TiRh3 in #221, (110) plane strained biaxially by +3.6% by LDA → theoretical band gap 0.00 eV [observed: unstrained TiRh3 (Pm-3m): band gap 0 eV (a metal, no gap)]